UON (Pnma) / HSE06 hybrid DFT / calculated E_g (direct): 2.20 eV
monoclinic NbSb₃O₈ (#7) / r2SCAN meta-GGA / hydrostatic bulk modulus: 90.3 GPa
orthorhombic Ta₅Nb₇ (#65) / r2SCAN meta-GGA / real part of the dielectric function at 633 nm: -2.4 / dielectric loss factor ε″ at 633 nm wavelength: 12
tetragonal UOS (uranium oxysulfide) (#129) / r2SCAN meta-GGA / interband imaginary permittivity ε″ at 0.5 eV: 5.4 / interband imaginary permittivity ε″ at 0.75 eV: 5.2 / interband imaginary permittivity ε″ at 1 eV: 3.9 / interband imaginary permittivity ε″ at 1.25 eV: 2.5 / interband imaginary permittivity ε″ at 1.5 eV: 3.2 / interband imaginary permittivity ε″ at 2 eV: 3.5
trigonal BaMn₂FeH₈ (#147) / r2SCAN meta-GGA / in-plane (ab) electron effective mass: 1.3 m_e / conduction-band effective mass along c: 0.95 m_e
trigonal NaMgNiAtO₆ (#149) / HSE06 hybrid DFT / magnitude of the largest Ni magnetic moment within atomic spheres: 1.72 μ_B
rhombohedral IrS₂Br (#166) / r2SCAN meta-GGA / m* of holes parallel to the (001) plane: 0.95 m_e / hole effective mass along the c axis: 0.73 m_e
Sc3OsC4 (Immm) / r2SCAN meta-GGA / average volume of scandium atoms by Bader partitioning: 9.3 Å³ / average volume of osmium atoms by Bader partitioning: 17.2 Å³ / average volume of carbon atoms by Bader partitioning: 11.7 Å³